Relaxed structures from a DFT study of interstitial Na at the perfect screw dislocation in CdTe (F-43m)

They can include metastable forms and reference structures, such as a clean host or a free molecule. Learned potentials proposed many of the starting structures, and made any amorphous part.

The defect in the dipole's cell (Cd288NaTe288, charge +1), relaxed in r2SCAN:
577
Lattice="24.4714 -22.6404 2.3182 23.7863 22.6404 -2.3204 0 0 18.5481" pbc="T T T"
Cd 33.027 11.857 -0.909
Cd 30.336 8.074 -0.785
Cd 16.937 11.725 -0.83
Te 16.939 14.561 -0.775
Te 27.671 7.108 -0.653
Te 22.305 10.817 -0.659
Te 30.35 10.907 -0.723
Cd 22.295 7.98 -0.648
Cd 24.972 11.788 -0.623
Te 24.967 14.622 -0.481
Cd 19.606 15.511 -0.534
Cd 27.634 15.593 -0.529
Te 19.561 18.339 -0.23
Te 27.58 18.422 -0.25
Cd 22.219 19.321 -0.171
Te 2.284 -0.471 0.218
Cd 45.159 0.421 0.317
Cd 4.94 0.51 0.274
Cd 30.57 -3.216 0.373
Te 42.493 -0.563 0.44
Cd 14.456 -3.307 0.482
Te 10.301 -0.44 0.502
Te 4.897 3.335 0.545
Cd 7.563 4.285 0.749
Te 36.153 -4.292 0.809
Cd 39.837 4.219 0.796
Te 7.562 7.119 0.806
Cd 36.098 -7.121 1.01
Te 39.743 7.054 0.971
Te 37.053 3.513 1.115
Cd 10.247 8.012 1.085
Cd 34.369 8.05 1.23
Cd 12.93 11.748 1.172
Te 12.942 3.245 1.292
Te 15.605 7.017 1.346
Cd 11.917 -6.961 1.401
Cd 12.921 0.41 1.399
Te 34.365 10.887 1.384
Cd 15.625 4.176 1.534
Te 31.69 7.137 1.522
Te 18.288 10.788 1.494
Te 9.245 -7.947 1.603
Cd 31.67 4.313 1.599
Cd 18.282 7.95 1.552
Cd 28.994 11.833 1.608
Te 11.934 -4.128 1.72
Te 20.986 3.251 1.736
Te 23.65 7.059 1.675
Cd 26.315 8.031 1.667
Te 26.326 10.865 1.688
Cd 20.958 11.743 1.658
Te 29.016 3.342 1.773
Cd 23.648 4.225 1.803
Te 20.955 14.579 1.778
Te 28.992 14.667 1.771
Cd 23.62 15.551 1.848
Cd 38.627 -3.524 1.909
Te 18.351 -0.565 1.857
Te 34.278 -0.473 1.876
Cd 36.716 0.918 1.863
Cd 6.455 -3.235 1.966
Cd 21.008 0.42 1.985
Cd 29.028 0.523 2.037
Te 26.388 -0.477 2.084
Te 23.566 18.378 2.128
Cd 26.226 19.359 2.093
Te 23.881 -4.265 2.492
Cd 18.522 -3.348 2.523
Cd 26.536 -3.291 2.523
Te 46.53 -0.51 2.602
Te 6.286 -0.446 2.573
Cd 0.933 0.472 2.555
Te 31.961 -4.183 2.698
Cd 24.005 -18.415 2.827
Cd 23.948 -7.092 2.785
Te 15.87 -4.298 2.808
Cd 41.08 0.376 2.797
Cd 8.931 0.532 2.825
Te 21.334 -19.386 2.892
Te 26.666 -11.777 2.949
Te 21.285 -8.055 2.855
Te 29.331 -7.981 2.864
Cd 34.654 -3.309 2.924
Te 23.994 -15.58 2.96
Cd 26.665 -14.616 2.971
Cd 21.3 -10.887 2.979
Cd 29.339 -10.823 3.033
Cd 32.004 -7.037 3.006
Cd 18.64 -14.659 3.084
Te 18.626 -11.828 3.146
Cd 15.92 -7.117 3.104
Te 41.095 3.212 3.093
Te 8.918 3.354 3.078
Te 38.455 -0.723 3.19
Te 34.712 -11.784 3.255
Cd 38.413 8.029 3.32
Te 37.419 -8.054 3.367
Te 11.59 7.05 3.428
Cd 13.254 -10.806 3.501
Cd 35.666 4.386 3.505
Te 14.271 10.801 3.515
Cd 11.592 4.208 3.578
Te 35.699 7.185 3.576
Te 13.251 -7.97 3.677
Cd 14.273 7.962 3.653
Cd 33.027 11.855 3.727
Te 14.307 -0.658 3.844
Cd 16.949 11.713 3.808
Cd 40.084 -7.152 3.866
Cd 7.881 -7.021 3.947
Te 16.956 3.205 3.88
Te 33.034 3.36 3.898
Te 19.628 7.011 3.883
Cd 30.336 8.077 3.853
Te 30.35 10.909 3.912
Te 16.956 14.549 3.871
Cd 19.623 4.173 4.035
Te 27.67 7.107 3.983
Cd 22.295 7.979 3.987
Te 22.306 10.816 3.977
Cd 24.973 11.788 4.013
Cd 16.951 0.358 4.127
Te 25.004 3.298 4.132
Cd 27.661 4.276 4.092
Cd 19.619 15.51 4.103
Cd 27.636 15.595 4.107
Te 40.062 -4.32 4.208
Te 7.819 -4.184 4.248
Cd 10.464 -3.178 4.167
Te 24.97 14.622 4.155
Te 22.378 -0.512 4.333
Cd 32.946 0.549 4.251
Cd 42.718 -3.34 4.426
Te 30.338 -0.464 4.386
Cd 25.032 0.47 4.383
Te 19.572 18.336 4.411
Te 27.584 18.424 4.386
Cd 22.228 19.321 4.467
Cd 22.53 -3.32 4.791
Te 2.288 -0.469 4.85
Te 19.875 -4.297 4.855
Te 27.897 -4.233 4.866
Cd 45.162 0.427 4.944
Cd 4.943 0.512 4.908
Cd 30.554 -3.262 4.972
Te 25.355 -19.34 5.135
Te 25.298 -8.025 5.113
Cd 14.452 -3.307 5.117
Te 42.496 -0.555 5.06
Te 10.303 -0.44 5.138
Cd 19.99 -18.459 5.234
Cd 28.022 -18.371 5.184
Cd 19.939 -7.119 5.171
Cd 27.964 -7.064 5.165
Te 4.898 3.338 5.181
Te 28.015 -15.536 5.292
Cd 22.642 -14.66 5.284
Te 22.642 -11.823 5.295
Cd 25.311 -10.861 5.261
Te 36.093 -4.178 5.335
Te 19.968 -15.622 5.389
Cd 30.687 -14.584 5.43
Te 30.693 -11.744 5.365
Te 17.272 -8.058 5.416
Te 33.372 -7.966 5.351
Cd 39.75 4.203 5.432
Cd 7.563 4.288 5.385
Te 7.564 7.123 5.442
Cd 17.282 -10.888 5.477
Cd 33.375 -10.815 5.547
Cd 36.05 -7.022 5.607
Cd 37.081 0.413 5.616
Te 39.732 7.037 5.613
Te 37.064 3.257 5.685
Cd 10.249 8.019 5.719
Te 14.598 -11.776 5.794
Cd 12.92 11.783 5.794
Te 12.944 3.243 5.93
Cd 34.343 8.096 5.928
Cd 11.916 -6.96 6.038
Cd 12.923 0.408 6.037
Te 15.611 7.009 5.996
Te 34.357 10.922 6.041
Te 18.295 10.78 6.135
Te 9.244 -7.947 6.239
Cd 15.628 4.169 6.177
Cd 31.667 4.308 6.222
Te 31.678 7.138 6.162
Cd 18.288 7.944 6.192
Cd 28.993 11.838 6.243
Te 23.649 7.06 6.312
Cd 26.314 8.033 6.302
Te 26.326 10.868 6.325
Cd 20.963 11.739 6.297
Te 11.931 -4.127 6.357
Te 20.983 3.253 6.373
Te 29.011 3.339 6.412
Cd 23.646 4.227 6.438
Te 20.961 14.574 6.417
Te 28.992 14.671 6.409
Cd 38.616 -3.316 6.508
Te 18.347 -0.563 6.493
Te 34.44 -0.447 6.461
Cd 23.624 15.549 6.486
Cd 6.46 -3.232 6.603
Cd 21.004 0.422 6.62
Te 26.376 -0.476 6.728
Cd 29.017 0.517 6.696
Cd 26.232 19.359 6.731
Te 23.573 18.376 6.765
Te 23.879 -4.266 7.127
Cd 18.515 -3.347 7.153
Cd 26.535 -3.288 7.156
Te 46.536 -0.509 7.227
Te 6.291 -0.443 7.207
Cd 0.939 0.473 7.187
Te 31.925 -4.2 7.327
Cd 23.945 -7.093 7.42
Te 15.865 -4.297 7.443
Cd 34.561 -3.195 7.45
Cd 41.117 0.371 7.431
Te 21.338 -19.384 7.535
Cd 24.008 -18.414 7.466
Te 21.282 -8.06 7.492
Te 29.328 -7.983 7.501
Cd 8.935 0.535 7.461
Te 23.994 -15.58 7.597
Cd 26.665 -14.616 7.608
Te 26.665 -11.779 7.586
Cd 21.296 -10.894 7.616
Cd 32.005 -7.045 7.643
Cd 18.63 -14.675 7.722
Cd 29.336 -10.823 7.669
Cd 15.92 -7.115 7.742
Te 41.09 3.214 7.709
Te 8.92 3.358 7.714
Te 18.622 -11.84 7.782
Te 38.474 -0.664 7.77
Te 34.711 -11.777 7.89
Te 37.399 -8.015 7.954
Cd 35.707 4.243 8.035
Cd 38.391 8.014 7.956
Cd 13.256 -10.801 8.143
Te 11.591 7.054 8.062
Te 14.261 10.824 8.14
Cd 11.595 4.211 8.214
Te 35.711 7.079 8.181
Te 13.251 -7.965 8.315
Cd 14.269 7.983 8.286
Cd 16.946 11.712 8.44
Cd 33.02 11.872 8.385
Cd 40.069 -7.153 8.491
Te 14.308 -0.657 8.484
Te 16.959 3.202 8.523
Te 33.038 3.361 8.517
Te 19.631 7.009 8.525
Cd 30.326 8.086 8.486
Te 16.95 14.548 8.494
Cd 7.882 -7.02 8.585
Te 27.664 7.112 8.621
Cd 22.298 7.978 8.627
Te 22.308 10.815 8.618
Te 30.345 10.917 8.551
Cd 19.626 4.171 8.677
Cd 27.656 4.281 8.723
Cd 24.975 11.788 8.651
Cd 19.615 15.504 8.737
Cd 27.636 15.595 8.747
Te 40.046 -4.328 8.78
Cd 10.464 -3.176 8.806
Cd 16.953 0.355 8.769
Cd 33.044 0.54 8.761
Te 24.998 3.302 8.769
Te 24.97 14.622 8.796
Te 7.819 -4.183 8.886
Te 22.367 -0.512 8.97
Te 30.402 -0.444 9.007
Cd 25.018 0.475 9.02
Te 19.571 18.33 9.035
Te 27.583 18.424 9.028
Cd 42.696 -3.352 9.057
Cd 22.228 19.317 9.1
Cd 22.504 -3.322 9.411
Te 19.856 -4.305 9.487
Te 27.898 -4.225 9.499
Te 2.297 -0.469 9.48
Cd 4.952 0.514 9.543
Cd 30.552 -3.237 9.596
Cd 45.183 0.43 9.574
Te 25.298 -8.023 9.75
Te 42.524 -0.563 9.688
Te 25.358 -19.34 9.773
Cd 28.024 -18.371 9.822
Cd 19.932 -7.127 9.806
Cd 27.962 -7.056 9.796
Te 36.084 -4.164 9.831
Cd 14.456 -3.306 9.757
Te 10.301 -0.438 9.777
Te 4.902 3.339 9.818
Cd 19.979 -18.456 9.87
Te 28.016 -15.536 9.929
Cd 22.643 -14.659 9.921
Te 22.643 -11.822 9.933
Cd 25.312 -10.859 9.898
Te 19.969 -15.62 10.027
Te 30.693 -11.744 10.001
Te 33.374 -7.964 9.989
Cd 7.566 4.29 10.021
Cd 30.689 -14.584 10.066
Cd 17.275 -10.899 10.111
Te 17.266 -8.068 10.052
Cd 37.048 0.445 10.147
Cd 39.763 4.196 10.055
Te 7.565 7.124 10.078
Cd 33.374 -10.813 10.184
Cd 36.05 -7.003 10.214
Te 39.731 7.033 10.245
Te 37.071 3.269 10.307
Te 14.591 -11.791 10.43
Cd 10.251 8.017 10.355
Cd 12.917 11.804 10.424
Cd 34.371 8.048 10.523
Te 12.943 3.246 10.567
Te 15.608 7.017 10.627
Cd 11.917 -6.957 10.678
Cd 12.921 0.411 10.675
Te 34.365 10.885 10.666
Cd 15.626 4.176 10.812
Cd 31.663 4.329 10.821
Te 31.683 7.153 10.788
Cd 18.286 7.948 10.829
Te 18.291 10.785 10.771
Te 9.242 -7.934 10.884
Cd 26.314 8.033 10.943
Cd 20.96 11.742 10.934
Cd 28.992 11.836 10.886
Te 11.933 -4.124 10.996
Te 20.986 3.25 11.015
Te 29.014 3.346 11.04
Te 23.649 7.059 10.953
Te 26.324 10.867 10.966
Te 28.991 14.67 11.05
Cd 38.604 -3.33 11.061
Te 18.349 -0.567 11.135
Te 34.437 -0.448 11.07
Cd 23.647 4.226 11.08
Te 20.954 14.577 11.056
Cd 23.619 15.55 11.124
Cd 6.458 -3.232 11.243
Cd 21.005 0.419 11.265
Cd 29.035 0.522 11.294
Te 26.386 -0.464 11.353
Te 23.563 18.378 11.406
Cd 26.224 19.36 11.37
Cd 26.477 -3.279 11.748
Te 23.838 -4.273 11.751
Cd 18.522 -3.351 11.799
Te 6.287 -0.443 11.849
Cd 0.96 0.475 11.82
Te 46.561 -0.511 11.852
Te 31.936 -4.187 11.953
Cd 34.602 -3.212 11.979
Cd 41.133 0.376 12.037
Cd 24.007 -18.414 12.102
Te 21.276 -8.063 12.128
Te 29.327 -7.981 12.133
Cd 23.94 -7.098 12.055
Te 15.869 -4.3 12.083
Cd 8.932 0.535 12.1
Te 21.336 -19.382 12.169
Te 23.995 -15.579 12.234
Cd 26.666 -14.615 12.245
Te 26.666 -11.777 12.222
Cd 21.292 -10.896 12.252
Cd 29.339 -10.823 12.305
Cd 31.997 -7.034 12.269
Te 38.489 -0.667 12.266
Te 41.089 3.214 12.346
Cd 18.626 -14.675 12.358
Te 18.619 -11.841 12.419
Cd 15.92 -7.119 12.379
Te 8.919 3.358 12.351
Te 34.714 -11.779 12.523
Te 37.381 -7.99 12.581
Cd 38.399 8.015 12.587
Cd 35.729 4.248 12.658
Te 11.59 7.056 12.701
Cd 13.253 -10.808 12.777
Te 35.719 7.081 12.814
Te 14.259 10.829 12.766
Cd 11.594 4.213 12.852
Cd 14.268 7.987 12.919
Te 13.251 -7.971 12.952
Cd 33.028 11.853 13.007
Cd 40.066 -7.18 13.122
Te 14.308 -0.658 13.12
Te 33.033 3.427 13.136
Cd 30.336 8.076 13.125
Cd 16.943 11.717 13.078
Te 16.944 14.553 13.135
Cd 7.879 -7.016 13.23
Te 16.958 3.204 13.157
Te 19.628 7.012 13.162
Te 30.349 10.909 13.189
Te 40.043 -4.345 13.35
Cd 33.002 0.627 13.276
Cd 19.624 4.174 13.313
Te 27.67 7.11 13.259
Cd 22.295 7.98 13.265
Te 22.304 10.817 13.256
Cd 24.971 11.788 13.29
Cd 10.464 -3.176 13.444
Cd 16.951 0.357 13.406
Te 25.006 3.298 13.408
Cd 27.662 4.279 13.355
Te 24.966 14.622 13.433
Cd 19.608 15.514 13.375
Cd 27.633 15.595 13.385
Te 7.819 -4.18 13.527
Te 22.379 -0.514 13.61
Te 30.4 -0.436 13.626
Cd 42.699 -3.365 13.683
Cd 25.032 0.47 13.657
Te 19.552 18.34 13.682
Te 27.58 18.423 13.664
Cd 22.21 19.322 13.738
Te 19.872 -4.301 14.133
Te 27.787 -4.251 14.102
Cd 22.526 -3.322 14.071
Cd 30.396 -3.249 14.127
Te 2.287 -0.469 14.13
Cd 45.223 0.433 14.196
Cd 4.943 0.512 14.185
Te 42.569 -0.565 14.274
Te 25.362 -19.338 14.408
Te 25.287 -8.031 14.386
Cd 19.935 -7.124 14.445
Cd 27.957 -7.081 14.432
Te 36.135 -4.128 14.41
Cd 14.456 -3.308 14.394
Te 10.301 -0.438 14.415
Cd 19.979 -18.46 14.507
Cd 28.027 -18.369 14.458
Cd 25.305 -10.867 14.533
Te 4.9 3.338 14.456
Te 28.019 -15.534 14.565
Cd 22.64 -14.662 14.557
Te 22.636 -11.826 14.569
Te 30.695 -11.742 14.639
Te 33.378 -7.971 14.606
Te 19.967 -15.623 14.662
Cd 30.691 -14.582 14.703
Cd 17.277 -10.897 14.748
Te 17.269 -8.065 14.69
Cd 37.179 0.397 14.675
Cd 39.754 4.195 14.692
Cd 7.565 4.289 14.659
Te 7.565 7.125 14.716
Cd 33.381 -10.825 14.821
Cd 36.033 -6.971 14.849
Te 37.068 3.229 14.934
Te 39.731 7.03 14.881
Cd 10.25 8.021 14.995
Te 14.594 -11.791 15.066
Cd 12.919 11.809 15.051
Te 12.943 3.246 15.204
Cd 34.374 8.051 15.155
Cd 11.916 -6.962 15.313
Cd 12.922 0.41 15.311
Te 15.607 7.019 15.26
Te 34.367 10.885 15.301
Cd 15.625 4.178 15.447
Te 31.69 7.142 15.432
Te 18.285 10.79 15.41
Te 9.245 -7.95 15.516
Cd 31.664 4.316 15.479
Cd 18.283 7.953 15.466
Cd 28.994 11.833 15.521
Te 11.933 -4.128 15.632
Te 20.987 3.251 15.649
Te 23.65 7.059 15.589
Cd 26.315 8.032 15.579
Te 26.325 10.866 15.601
Cd 20.956 11.745 15.571
Cd 38.791 -3.28 15.655
Cd 33.981 -3.055 15.705
Te 34.406 -0.278 15.661
Te 29.015 3.342 15.681
Cd 23.649 4.226 15.715
Te 20.949 14.58 15.691
Te 28.992 14.667 15.684
Te 18.351 -0.566 15.77
Cd 23.615 15.551 15.761
Cd 6.455 -3.232 15.881
Cd 21.007 0.42 15.899
Cd 29.033 0.521 15.919
Te 26.394 -0.476 15.996
Te 23.559 18.379 16.038
Cd 26.221 19.358 16.006
Te 23.877 -4.266 16.409
Cd 18.521 -3.349 16.435
Cd 26.533 -3.285 16.449
Te 31.689 -4.272 16.519
Te 46.528 -0.508 16.515
Te 6.286 -0.443 16.487
Cd 0.933 0.469 16.469
Cd 41.258 0.376 16.639
Cd 24.011 -18.413 16.738
Cd 23.944 -7.093 16.696
Te 15.869 -4.299 16.719
Cd 8.932 0.534 16.737
Te 21.342 -19.381 16.804
Te 21.281 -8.06 16.767
Te 29.315 -7.998 16.775
Te 38.633 -0.695 16.771
Te 23.994 -15.579 16.869
Cd 26.665 -14.621 16.882
Te 26.658 -11.784 16.859
Cd 21.293 -10.894 16.89
Cd 29.329 -10.838 16.944
Cd 32.012 -7.125 16.906
Cd 18.628 -14.676 16.994
Cd 15.92 -7.118 17.016
Te 41.097 3.212 16.976
Te 8.919 3.357 16.988
Te 18.62 -11.841 17.056
Te 34.714 -11.774 17.167
Te 37.386 -7.985 17.203
Cd 38.396 8.012 17.221
Cd 35.696 4.223 17.255
Te 11.59 7.055 17.337
Cd 13.255 -10.809 17.413
Te 35.718 7.064 17.442
Te 14.256 10.829 17.4
Cd 11.593 4.212 17.488
Te 13.251 -7.972 17.588
Cd 14.268 7.987 17.552
Cd 40.067 -7.14 17.758
Te 14.308 -0.658 17.756
Te 16.958 3.204 17.792
Te 33.032 3.389 17.798
Te 19.628 7.012 17.796
Cd 7.881 -7.021 17.859
Cd 19.624 4.174 17.948
Cd 16.952 0.358 18.041
Cd 32.969 0.595 18.044
Te 25.005 3.297 18.044
Cd 27.661 4.278 17.998
Te 40.038 -4.33 18.051
Cd 10.464 -3.178 18.079
Na 36.065 -1.583 18.051
Te 7.819 -4.185 18.16
Te 22.38 -0.513 18.244
Cd 42.673 -3.358 18.339
Te 30.375 -0.448 18.274
Cd 25.033 0.47 18.294
Cd 22.523 -3.322 18.706
Te 19.871 -4.301 18.769
Te 27.916 -4.223 18.784
Te 25.357 -19.342 19.046
Te 25.301 -8.019 19.024
Cd 19.983 -18.449 19.141
Cd 28.023 -18.374 19.096
Cd 19.935 -7.124 19.081
Cd 27.967 -7.058 19.079
Te 28.015 -15.539 19.203
Cd 22.647 -14.655 19.194
Te 22.644 -11.818 19.206
Cd 25.314 -10.856 19.173
Te 19.973 -15.614 19.3
Cd 30.688 -14.589 19.342
Te 30.689 -11.75 19.276
Te 17.269 -8.066 19.326
Te 33.382 -7.971 19.273
Cd 17.275 -10.898 19.384
Cd 33.369 -10.82 19.463
Te 14.592 -11.793 19.703
